LAK on r2SCAN geometries run on a-InGaZnO₄ obtained at a quenching rate of 270 K ps⁻¹, Ga atom (bonded to 4 O; 3.75 Å from the defect) at an O vacancy (charge +2; the missing O was bonded to 1 In, 1 Ga and 1 Zn; nearest metals Zn at 1.7 Å, In at 2.1 Å, Ga at 2.9 Å, Zn at 3.2 Å and Zn at 3.5 Å) (remark: such values missed their lab check; a learned potential made the glass; includes a lasting rearrangement of the glass) finished: ⁷¹Ga NMR quadrupolar coupling parameter C_Q = 12.2 MHz